According to PBE, NbO [P-6m2] has a bulk modulus B$_0$ of 243 GPa.

At the r2SCAN+rVV10 level, Ag1 Mg1 S3 Sc1 [Imm2, no. 44] shows a bulk modulus B$_0$ of 82 GPa.